Calculations on LiCaAl3N4 [I41/a] (element: Ca) with r2SCAN, harmonic yield a one-dimensional root-mean-square displacement of calcium at 298 K from r2SCAN of 0.114 angstrom.